{"compound": "tetragonal TiSrO3", "system": "Tc_Ti, spin-polarized, total moment 2 μB at charge state +1 and 3 μB at charge state 0", "method": "HSE06 + one-dimensional multiphonon theory", "remark": "the carrier changes its orbital on the way; depends on the cell's size; may include a distortion of the host itself; other routes probably dominate; such values missed their lab check badly, and real capture can be far faster", "electron-capture cross section of the +1 charge state at 300 K, direct multiphonon process [cm²]": 8.3e-17, "electron-capture cross section of the +1 charge state at 150 K, direct multiphonon process [cm²]": 7.3e-17, "electron-capture cross section of the +1 charge state at 450 K, direct multiphonon process [cm²]": 1.2e-16, "Cn (300 K, direct multiphonon capture, defect charge q = +1 before capture) [cm³/s]": 9.5e-10, "local Arrhenius activation energy of the electron-capture cross-section σn at about 300 K, trap charge +1 before capture [eV]": 0.02}